DFT results

PBE gives a neutral vacancy on the carbon sublattice ($\mathrm{v_{C}}$) in V$_3$CN$_2$ (space group P-3m1) (24-atom cell) a mean outward shift of the defect site's first shell of neighbours of 0.093 Å and a largest shift of a host atom of 0.107 Å. PBEsol predicts that CsNaH2O2 (space group Pm) has a computed band gap of 2.53 eV.